Computed values

crystal	space group	case	functional	remark	result
ferroelectric Pca2_1 Hf<sub>0.5</sub>Zr<sub>0.5</sub>O<sub>2</sub>(111) film sandwiched between Ru(0001) electrodes under short-circuit conditions	-	6 cation planes thick, ordered alloy, hcp Ru strained to fit the film, abrupt single-domain model, polarization counted from cubic fluorite, with Al in place of all the outermost cations and 1/2 O removed for each outermost cation at its top interface, at the top electrode	PBEsol with a finer k-mesh on r²SCAN+rVV10 geometries	the same calculation in r2SCAN+rVV10 missed its lab check; includes any change in the interface's bonding	ΔΦ<sub>B</sub> for electrons (P away from electrode − P toward electrode) 0.12 eV
aqueous-phase reaction in which HO<sub>2</sub>⁻ oxidizes the Ge-Ge bond of the germanium model cluster GeH(GeH<sub>3</sub>)F-GeH<sub>3</sub>	-	3 further explicit waters, etchant at 1 mol/L, multistep oxidation	ωB97M-V/C-PCM//B3LYP-D4	this method missed its lab check; ωB97M-V's barriers for Ge and SiGe are far above those from measured etch rates	Gibbs energy of activation at 25 °C taken as the largest increase from the reactants or any preceding minimum 88.6 kJ/mol; log10(k<sub>Eyring</sub>/s⁻¹) per bond at 25 °C with 1 mol/L etchant -2.7
RuH<sub>2</sub>(PF<sub>3</sub>)<sub>4</sub>/Ru(0001) adsorption system	-	-	rev-vdW-DF2	an adsorbed state has a lower form, perhaps behind a barrier; some starts fell apart, so it may be short-lived	zero-point energy change on adsorption (ΔZPE) -0.04 eV; Bader charge on the adsorbate (net) -0.10 e; ΔWF on adsorption, 1.59 nm² per adsorbate -0.59 eV; highest harmonic vibrational frequency of the adsorbate 1914 1/cm
gas-phase electron-impact dissociative ionization SiBr<sub>2</sub>I<sub>2</sub> + e⁻ → Br⁺ + SiBrI<sub>2</sub> + 2e⁻	-	-	r²SCAN-D4//ωB97X-D3(BJ)	not checked against measurements	thermodynamic energy threshold E<sub>thr</sub> at 0 K 15.33 eV
tetragonal BaO<sub>3</sub>Ti	#99	substitutional Ru impurity at the Ti site	r²SCAN	the perfect host is probably unstable at 0 K; the spin is unsure	no. of unpaired electrons for defect charge -2 0.0; Ru local moment for q = +3 (PAW sphere) 0.66 μB; Ru local moment for q = +2 (PAW sphere) 1.28 μB; Ru local moment for q = +1 (PAW sphere) 1.94 μB; Ru local moment for q = 0 (PAW sphere) 1.42 μB; Ru local moment for q = -1 (PAW sphere) 0.78 μB
Al<sub>2</sub>Au	#225	Cl trapped at a vacancy of Al, Cl next to 4 Au and 6 Al, including the vacancy's formation, Cl taken from HCl with release of H2, removed Al referred to the pure element	r²SCAN	not checked against measurements	heat of solution without zero-point correction 2.87 eV; solution energy E<sub>sol</sub> including zero-point energy 2.85 eV
H interstitial in amorphous In-Ga-O (In:Ga = 2:1)	-	mean over sites	HSE06 (relaxed in HSE06)	a learned potential made the glass; not checked against measurements; only 12 of 32 sites gave a value; in r2SCAN it would probably ionise first at some sites; a larger cell would probably lower r2SCAN's barrier at most sites	easiest single-hop barrier for conversion of metal-bound hydrogen to hydroxyl, charge state -1 1.27 eV
pair of neutral Ga and Sr atoms in vacuum	-	lowest electronic state found	scalar-relativistic r²SCAN	-	energy of the HOMO with the atoms 0.6 Å apart -3.85 eV; energy of the HOMO with the atoms 0.7 Å apart -3.11 eV; energy of the HOMO with the atoms 0.8 Å apart -2.66 eV; energy of the HOMO with the atoms 0.9 Å apart -2.84 eV; energy of the HOMO with the atoms 1 Å apart -2.87 eV; energy of the HOMO with the atoms 1.1 Å apart -2.88 eV
amorphous oxide with a metal composition of In:Ga:Zn = 1:3:6	-	O atom (bonded to 2 Ga and 2 Zn; 3.84 Å from the defect) at interstitial H (charge +1; as a hydroxyl; nearest metals Zn at 2.4 Å, Zn at 2.5 Å, Zn at 2.5 Å, Zn at 2.6 Å and Ga at 2.8 Å)	r²SCAN	not checked against measurements; a learned potential made the glass; without the cell's charged background, about 0.2 eV higher per unit of positive charge; with the core hole its sign may differ	initial-state ΔBE(O 1s) vs. the O mean in the defect-free film 0.55 eV; initial-state ΔBE(O 1s) vs. the same atom without the defect 0.05 eV
zinc-blende ZnS(110), with one H2S for each top Zn, a third of them split into SH and H	-	reaction S-H* + MoO2Cl2 → S-MoO2Cl* + HCl (first ligand exchange), 1.22 nm² cell	r²SCAN+rVV10	not checked against measurements; the reference surface relaxed to a lower form	binding energy before reaction (negative if bound) -0.83 eV; reaction energy from separated reactants to separated products -0.26 eV; reaction energy ΔE, separated reactants → separated products, at the most favorable site found -0.34 eV; energy of the adsorbed products relative to the separated reactants, before desorption -0.60 eV; energy of desorption of the gaseous product 0.34 eV
hydroxylated tetragonal SrTiO3(001), SrO-ended, with 3.3 OH that bridge two Sr and 3.3 lattice OH per nm²	-	etch step *Sr + *OH + HF(g) + NH3(g) → *Sr-F + H2O(g) + NH3(g) (HF turning OH into H2O, with NH3 as the proton's relay, with its F going to Sr), 1.21 nm² cell	rev-vdW-DF2//r²SCAN+rVV10	not checked against measurements; the surface is metastable, as it has a lower form	total co-adsorption energy of the two molecules in the initial state, negative for binding -1.40 eV; reaction energy from the separated reactants to the separated products -0.75 eV; ΔE from separated reactants to adsorbed products, prior to desorption -1.91 eV; energy change on desorption of both gaseous products 1.16 eV
transition state for gas-phase ligand exchange between MoF<sub>6</sub> and SiH<sub>2</sub>Cl<sub>2</sub> to give MoHF<sub>5</sub> and SiHCl<sub>2</sub>F	-	singlet path	ωB97X-D3(BJ)	-	distance between the Mo and F atoms of the bond being broken 2.00 angstrom; Mo-F Mayer bond order (breaking bond) 0.56; distance between the Si and H atoms of the bond being broken 1.56 angstrom; Si-H Mayer bond order (breaking bond) 0.52; distance between the Mo and H atoms of the bond being made 1.88 angstrom; MBO of the forming Mo–H bond 0.43
gas-phase reaction GeF4(py) → GeF4 + pyridine	-	py: pyridine	a collision-limit estimate on PBE0-D3(BJ)	not checked against measurements	log₁₀ of the upper-bound high-pressure-limit rate coefficient in s⁻¹ at 200 °C 9.2; log₁₀ of the upper-bound high-pressure-limit rate coefficient in s⁻¹ at 300 °C 10.7; log₁₀ of the upper-bound high-pressure-limit rate coefficient in s⁻¹ at 400 °C 11.7
LiRhSn<sub>4</sub>	#140	r2SCAN structure	HSE06 + Boltzmann transport with a constant mean free path	not checked against measurements	transverse orbital magnetoresistance Δρ/ρ at Bλ = 100 T nm (averaged over three axes) 5.0 %; transverse orbital magnetoresistance Δρ/ρ at Bλ = 1000 T nm (averaged over three axes) 130 %; orbital Δρ<sub>∥</sub>/ρ<sub>0</sub> averaged over three axes at Bℓ = 100 T·nm 2.7 %; orbital Δρ<sub>∥</sub>/ρ<sub>0</sub> averaged over three axes at Bℓ = 1000 T·nm 30 %
H<sub>2</sub>SO<sub>4</sub>-assisted hydrolysis of the Si–N bond in the silicon nitride cluster model Si(NHSiH<sub>3</sub>)<sub>2</sub>(OH)-NHSiH<sub>3</sub> in aqueous solution	-	3 further explicit waters, etchant at 1 mol/L, its parts already together, associative path	PBE0-D3(BJ)/SMD//B3LYP-D4	this method missed its lab check; ωB97M-V's Si-N barriers are far below those from measured etch rates	Gibbs energy of activation at 25 °C taken as the largest increase from the reactants or any preceding minimum 38.1 kJ/mol; log10 of the Eyring rate constant per bond (s⁻¹) at 25 °C and 1 M preassociated etchant 6.1
NH<sub>3</sub>(ads) → NH<sub>2</sub>(ads) + H(ads) on Al-terminated RuAl(100)	-	-	harmonic transition-state theory on RPBE//rev-vdW-DF2	-	decadic logarithm of the forward rate coefficient in s⁻¹ at 200 °C 2.6; decadic logarithm of the forward rate coefficient in s⁻¹ at 300 °C 4.3; decadic logarithm of the forward rate coefficient in s⁻¹ at 400 °C 5.5; log10 of the backward rate constant in site⁻¹ s⁻¹ at 300 °C and unit coverages 1.1; log10 γ at 300 °C, γ = reaction probability per gas-surface collision -6.7
S vacancy near the h-BN/monolayer MoS<sub>2</sub> interface	-	1.5 Å into the monolayer MoS2 from interface 1, total charge +1, reaction: H in the S vacancy → the vacancy + H on a nearby anion	r²SCAN+rVV10	one path at one site in one model; may include a change elsewhere in the stack; only H's modes are counted; not checked against measurements	ZPE correction to E<sub>a</sub>,fwd with ordinary hydrogen (protium) 0.008 eV; forward-barrier shift from zero-point motion with deuterium 0.006 eV; ZPE(transition state) − ZPE(final state) for hydrogen -0.129 eV; zero-point energy correction to the reverse barrier for deuterium -0.091 eV; ΔZPE of reaction for H 0.137 eV; ZPE correction to ΔE<sub>rxn</sub> with D in place of H 0.097 eV
free-standing (110) film of 16 cation layers cut from zinc blende (F-43m) AlN	-	indexed on a 4.4 × 4.4 × 4.4 Å cell, bare	r²SCAN+rVV10	not checked against measurements	mean QTAIM charge of the cations in cation plane 7 from the surface (top and bottom averaged) 2.41 e; mean QTAIM charge of the cations in cation plane 8 from the surface (top and bottom averaged) 2.41 e
gas-phase dissociative ionization e⁻ + HfEt(NMe2)3 → HfEt(NMe2)2⁺ (rearranged) + NMe2 + 2 e⁻	-	-	B2GP-PLYP-D3(BJ)//ωB97X-D3(BJ)	not checked against measurements	thermodynamic energy threshold E<sub>thr</sub> at 0 K 9.56 eV
titanium-doped HfO<sub>2</sub>, monoclinic P21/c polymorph, 37.5% cation-site doping	-	stress-free, one quasi-random Hf20Ti12O64 cell	r²SCAN+rVV10	not checked against measurements	ε<sub>∞</sub> (mean) 5.35
gaseous FeCl(CO)3	-	name: tricarbonylchloroiron	binary-encounter-Bethe (BEB) theory on Hartree-Fock orbitals with an ωB97M-V threshold	not checked against measurements; Hartree-Fock's electronic state may differ from DFT's; a ground state's spin is unsure	ionization rate constant K<sub>iz</sub> for Maxwellian electrons at T<sub>e</sub> = 2 eV 2.5e-16 m³/s; ionization rate constant K<sub>iz</sub> for Maxwellian electrons at T<sub>e</sub> = 3 eV 2e-15 m³/s; ionization rate constant K<sub>iz</sub> for Maxwellian electrons at T<sub>e</sub> = 5 eV 1.3e-14 m³/s; ionization rate constant K<sub>iz</sub> for Maxwellian electrons at T<sub>e</sub> = 10 eV 7.5e-14 m³/s
gas-phase ion-pair dissociation e⁻ + AlH(NH<sub>3</sub>) → Al(NH<sub>3</sub>)⁺ + H⁻ + e⁻	-	-	ωB97M-V//ωB97X-D3(BJ)	not checked against measurements	thermodynamic energy threshold E<sub>thr</sub> at 0 K 7.09 eV
surface reaction Al(C<sub>2</sub>H<sub>5</sub>)<sub>2</sub>(a) → Al(C<sub>2</sub>H<sub>5</sub>)(a) + C<sub>2</sub>H<sub>5</sub>(a) over Al-terminated TiAl(110) (γ phase)	-	-	harmonic transition-state theory on rev-vdW-DF2	this method missed its lab check on barriers; no saddle, as the path falls straight to the products; a reactant or product has no intact minimum	log10 of the backward rate constant in site⁻¹ s⁻¹ at 300 °C and unit coverages 11.1
polar dissociation of an isolated SnI<sub>3</sub> molecule by electron impact to isomerized SnI<sub>2</sub>⁺ and I⁻	-	-	CCSD(T)//ωB97X-D3(BJ)	not checked against measurements	thermodynamic energy threshold E<sub>thr</sub> at 0 K 6.76 eV